Calculated properties

formula & case & method & remark & lower principal value of the electrode's lattice-mismatch strain when fitted to the film (positive if stretched) [%] & upper principal value of the electrode's lattice-mismatch strain when fitted to the film (positive if stretched) [%] \\
\hline
P42/nmc-phase HfO2(100) slab between two N-terminated TiN(111) contacts held at the same potential & d = 8 cation planes, strain-clamped to the polar phase, pseudocubic (pc) setting, in-plane 4-fold axis along the polar phase's long axis, rock-salt TiN coherently strained to it, sharp single-domain model & r²SCAN+rVV10 & not checked against measurements & 0.7 & 1.0 \\